First-principles data

crystal, symmetry, method, result
NbO2, Pbca, DFT (r2SCAN), electric field gradient V_zz at Nb -6.63 ×10²¹ V/m²; asymmetry parameter η of the Nb EFG tensor 0.34; Nb quadrupolar coupling constant C_Q (absolute value) 51.3 MHz; highest Nb NQR frequency 8.47 MHz
Au2AgIn, Pmmn, DFT (r2SCAN), electric field gradient V_zz at Ag -1.27 ×10²¹ V/m²; asymmetry parameter η of the Ag EFG tensor 0.50; electric field gradient V_zz at In -1.44 ×10²¹ V/m²; asymmetry parameter η of the In EFG tensor 0.42; In quadrupolar coupling constant C_Q (absolute value) 26.8 MHz; highest In NQR frequency 4.41 MHz
Hg2PO3F, Ibam, DFT (r2SCAN), electric field gradient V_zz at P 7.12 ×10²¹ V/m²; asymmetry parameter η of the P EFG tensor 0.23; electric field gradient V_zz at F 16.6 ×10²¹ V/m²; asymmetry parameter η of the F EFG tensor 0.03
Na2SnSiO4(CO3), P21/m, DFT (r2SCAN), electric field gradient V_zz at Na 1.04 ×10²¹ V/m²; asymmetry parameter η of the Na EFG tensor 0.90; Na quadrupolar coupling constant C_Q (absolute value) 2.62 MHz; highest Na NQR frequency 1.48 MHz; electric field gradient V_zz at Sn -6.32 ×10²¹ V/m²; asymmetry parameter η of the Sn EFG tensor 0.21
Y4CuIn3, P4/mmm, DFT (r2SCAN), electric field gradient V_zz at Cu 1.67 ×10²¹ V/m²; asymmetry parameter η of the Cu EFG tensor 0.00; Cu quadrupolar coupling constant C_Q (absolute value) 8.90 MHz; highest Cu NQR frequency 4.45 MHz
RbLa2Cl6, C2/c, r2SCAN+rVV10, electric field gradient V_zz at Rb -3.93 ×10²¹ V/m²; asymmetry parameter η of the Rb EFG tensor 0.42; Rb quadrupolar coupling constant C_Q (absolute value) 12.7 MHz; highest Rb NQR frequency 6.53 MHz; electric field gradient V_zz at La 6.23 ×10²¹ V/m²; asymmetry parameter η of the La EFG tensor 0.42
NdCu4Al8, I4/mmm, DFT (r2SCAN), electric field gradient V_zz at Cu -2.18 ×10²¹ V/m²; asymmetry parameter η of the Cu EFG tensor 0.66; Cu quadrupolar coupling constant C_Q (absolute value) 11.6 MHz; highest Cu NQR frequency 6.20 MHz
ordered WTe1.5Se0.5, P-6m2, r2SCAN+rVV10, electric field gradient V_zz at Se -11.0 ×10²¹ V/m²; asymmetry parameter η of the Se EFG tensor 0.00
Sc2Mg2Hf3, Cmmm, DFT (r2SCAN), electric field gradient V_zz at Sc -1.91 ×10²¹ V/m²; asymmetry parameter η of the Sc EFG tensor 0.42; Sc quadrupolar coupling constant C_Q (absolute value) 10.1 MHz; highest Sc NQR frequency 2.13 MHz; electric field gradient V_zz at Mg -0.91 ×10²¹ V/m²; asymmetry parameter η of the Mg EFG tensor 0.95
AgMn(SeO4)2, P-1, DFT (r2SCAN), electric field gradient V_zz at Se -7.35 ×10²¹ V/m²; asymmetry parameter η of the Se EFG tensor 0.63
Li5CoF8, Cmmm, r2SCAN+U, electric field gradient V_zz at Co 1.45 ×10²¹ V/m²; asymmetry parameter η of the Co EFG tensor 0.53; Co quadrupolar coupling constant C_Q (absolute value) 14.7 MHz; highest Co NQR frequency 3.06 MHz
C8H5LiO4, P21/c, r2SCAN+rVV10, electric field gradient V_zz at Li 0.06 ×10²¹ V/m²; asymmetry parameter η of the Li EFG tensor 0.59; Li quadrupolar coupling constant C_Q (absolute value) 0.058 MHz; highest Li NQR frequency 0.031 MHz